First-principles data

## rutile IrO2, -2% axial strain in the [110] direction
r2SCAN meta-GGA results
mean transverse strain: 0.344 %

## tetragonal CsRbGeCl4 (I4mm, No. 107), -1% axial strain in the [110] direction
HSE06 hybrid DFT results
mean transverse strain: 0.322 %

## L10 VPt, +1% axial strain in the [001] direction
r2SCAN meta-GGA results
mean transverse strain: -0.235 %

## trigonal MgCa2F6 (P-31m, No. 162), +1.5% axial strain in the [0001] direction
r2SCAN meta-GGA results
mean transverse strain: -0.434 %